Compound	Case	Method	Remark	Minimum N–H bond length [angstrom]	Longest N–H bond length [angstrom]	d(N–Si_surf) [angstrom]	H···N distance as donor D in D–H···N [angstrom]	z coordinate relative to the highest non-hydrogen atom of the slab without adsorbate [angstrom]
amorphous Si3N4 (F: 4.3 nm⁻², NH: 4.3 nm⁻²)	N atom (bonded to 3 H, and to Si of the surface; donating an H bond to N) of intact adsorbed NH3, surface coverage 0.86 nm⁻²	r2SCAN+rVV10	one small patch, and a learned potential made the glass; the surface is metastable, as it has a lower form	1.01	1.02	2.01	2.07	0.1